Simulation summary

When NO adsorbed on Ir(111) precovered with 1.9 (MeCp) per nm² (1.61 nm² cell) is calculated with RPBE//rev-vdW-DF2 (remark: the same calculation in rev-vdW-DF2 missed its lab check on clean surfaces), the adsorption energy ΔE_ads (exothermic negative) is -1.52 eV.